Cd3SeTe2 (Imm2), +2.25% (001) biaxial strain, out-of-plane dimension fixed by PBEsol → average nearest-neighbor distance ⟨dNN⟩ 2.738 angstrom, shortest bond length from Se to its first coordination sphere 2.678 angstrom, distance from selenium to the furthest atom in its first coordination sphere 2.718 angstrom
InBi (indium bismuthide) (C2/m), lattice fixed to that of InSb by PBEsol → average nearest-neighbor distance ⟨dNN⟩ 3.180 angstrom, mean Bi-site bond distance (CN = 14) 3.469 angstrom
HfZrSi2O8 (I-4m2), +4.5% shear strain between [110] and [001] by PBE → average nearest-neighbor distance ⟨dNN⟩ 1.726 angstrom, shortest bond length from O to its first coordination sphere 1.640 angstrom, distance from oxygen to the furthest atom in its first coordination sphere 1.654 angstrom
ScInAlN3 (C2/m), -3.6% (100) biaxial strain, out-of-plane dimension fixed by LDA → average nearest-neighbor distance ⟨dNN⟩ 2.084 angstrom, shortest bond length from N to its first coordination sphere 2.014 angstrom, distance from nitrogen to the furthest atom in its first coordination sphere 2.366 angstrom
PbSiP2 (P3m1), +1.6% (0001) biaxial strain, out-of-plane dimension fixed by PBE+D3(BJ) → average nearest-neighbor distance ⟨dNN⟩ 2.360 angstrom, shortest bond length from Pb to its first coordination sphere 2.645 angstrom, distance from lead to the furthest atom in its first coordination sphere 2.645 angstrom
ordered Hf0.5Zr0.5O2 (P-4m2), -3% (001) biaxial strain, out-of-plane dimension fixed by PBEsol → average nearest-neighbor distance ⟨dNN⟩ 2.042 angstrom, shortest bond length from Hf to its first coordination sphere 2.036 angstrom, distance from hafnium to the furthest atom in its first coordination sphere 2.036 angstrom
CdO (cadmium oxide) (Pnma), lattice fixed to that of HgO by PBE+D3(BJ) → average nearest-neighbor distance ⟨dNN⟩ 2.152 angstrom, mean Cd-site bond distance (CN = 2) 2.160 angstrom
BaSrHf2O6 (Fm-3m), +1.6% (110) biaxial strain, out-of-plane dimension fixed by PBEsol → average nearest-neighbor distance ⟨dNN⟩ 2.251 angstrom, shortest bond length from O to its first coordination sphere 2.080 angstrom, distance from oxygen to the furthest atom in its first coordination sphere 2.096 angstrom
NbNiAl2 (I-4m2), uniaxial strain ∥ [100]: +2%, transverse dimensions constant by PBE → average nearest-neighbor distance ⟨dNN⟩ 2.717 angstrom, shortest bond length from Ni to its first coordination sphere 2.717 angstrom, distance from nickel to the furthest atom in its first coordination sphere 2.839 angstrom
LiCaGa (P-6m2), -2.4% (0001) biaxial strain, out-of-plane dimension fixed by r2SCAN → average nearest-neighbor distance ⟨dNN⟩ 2.871 angstrom, shortest bond length from Li to its first coordination sphere 2.710 angstrom, distance from lithium to the furthest atom in its first coordination sphere 2.724 angstrom
SrCa3Zn2N4 (Amm2), +1.5% (001) biaxial strain, out-of-plane dimension fixed by r2SCAN → average nearest-neighbor distance ⟨dNN⟩ 2.069 angstrom, shortest bond length from Sr to its first coordination sphere 2.517 angstrom, distance from strontium to the furthest atom in its first coordination sphere 2.633 angstrom
CuZr (Cm), +2% (100) biaxial strain, out-of-plane dimension fixed by PBE → average nearest-neighbor distance ⟨dNN⟩ 2.698 angstrom, shortest bond length from Zr to its first coordination sphere 2.770 angstrom, distance from zirconium to the furthest atom in its first coordination sphere 3.441 angstrom
K3Ta2NbO9 (P4/mmm), +2% (110) biaxial strain, out-of-plane dimension fixed by PBEsol → average nearest-neighbor distance ⟨dNN⟩ 2.178 angstrom, shortest bond length from O to its first coordination sphere 2.014 angstrom, distance from oxygen to the furthest atom in its first coordination sphere 2.036 angstrom
HfTiN (Cmmm), -3% (100) biaxial strain, out-of-plane dimension fixed by PBEsol → average nearest-neighbor distance ⟨dNN⟩ 2.085 angstrom, shortest bond length from N to its first coordination sphere 2.060 angstrom, distance from nitrogen to the furthest atom in its first coordination sphere 2.146 angstrom
MnFeCo2Ni4 (C2/m), uniaxial strain ∥ [001]: -3.6%, transverse dimensions constant by PBEsol → average nearest-neighbor distance ⟨dNN⟩ 2.387 angstrom, shortest bond length from Mn to its first coordination sphere 2.387 angstrom, distance from manganese to the furthest atom in its first coordination sphere 2.462 angstrom
W2Re (Fmmm), +2% biaxial strain in the (001) plane, other dimensions held by PBEsol → average nearest-neighbor distance ⟨dNN⟩ 2.717 angstrom, shortest bond length from Re to its first coordination sphere 2.717 angstrom, distance from rhenium to the furthest atom in its first coordination sphere 2.769 angstrom